First-principles data

HSE06 predicts that Cs4Se2TeS3 (Cc) (P1 order with 62% unlike pairs) (remark: doubtful: a label or description may not fit the structure that was computed) has a configurational energy relative to the ordered P1 structure containing 75% unlike pairs of -2.875 meV per atom.